| formula | symmetry | system | functional | remark | result | experiment |
|---|---|---|---|---|---|---|
| 2H-YCuO2 | P63/mmc | -1% biaxial strain in the (0001) plane | AM05 | - | elastic strain energy 1.742 meV per atom; direction-averaged in-plane stress σip (positive for tension) -1.883 GPa | - |
| Cu3Si2 | No. 166 | +2.25% shear strain between [0001] and [1-100] | r²SCAN | - | lowest ω_opt(Γ) (< 0 if imaginary) 82.71 cm⁻¹ | - |
| FeHf4Ni | No. 123 | - | PET-OMat-S (machine-learned potential) | - | C44 41.66 GPa; Hill-averaged Poisson ratio 0.341; longitudinal sound velocity vl (polycrystalline) 3.790 km/s; speed of sound (shear waves, polycrystal) 1.864 km/s; ΘD (elastic) 238.9 K | - |
| MgSSe7Zn7 | No. 156 | - | r²SCAN | - | hole effective mass mh* harmonically averaged over directions 0.422 m₀ | - |
| O3Sn2 | No. 148 | +1.2% biaxial strain in the (0001) plane | ωB97X | - | computed bandgap 7.41 eV | - |
| HfInTe2 | No. 166 | - | HSE06 | - | computed bandgap 0.00 eV | - |
| AgCuO3SV | No. 1 | - | LDA | doubtful: it includes the strain energy of another functional's geometry | ΔHf -1.30 eV atom⁻¹ | - |
| rock-salt CaO | - | - | r²SCAN | - | bulk modulus B0 117 GPa | bulk modulus = 112.5 GPa (adiabatic) |
| KNaRbSb | No. 186 | - | HSE06 | - | lowest ω_opt(Γ) (< 0 if imaginary) 37.34 cm⁻¹ | - |
| Mg3NiSc4 | Im-3m | - | PBEsol+DMFT | - | computed bandgap 0.00 eV | - |
| KCu3O2 | P2 | - | r²SCAN | - | lowest ω_opt(Γ) (< 0 if imaginary) 44.90 cm⁻¹ | - |
| FNPbSnSr6 | No. 216 | - | B3LYP | - | computed bandgap 0.81 eV | - |
| Na2Pt | No. 225 | - | LC-ωPBE | - | computed bandgap 4.14 eV | - |
| Al2MgO6Ti | No. 146 | -2.4% uniaxial strain along [0001] | rigid-ion Morse (force field) | - | elastic strain energy 5.662 meV per atom; applied uniaxial stress (σ > 0 for tension) -8.024 GPa | - |
| ordered Sn0.25Si0.75 | No. 59 | - | PET-OMat-S (machine-learned potential) | - | volume 23.8 Å3/atom | - |
| OScTi | No. 129 | - | r²SCAN | - | a-axis length 3.158 Å; cell length c 7.973 Å; density 4.545 g/cm³; ⟨dNN⟩ 2.201 Å | - |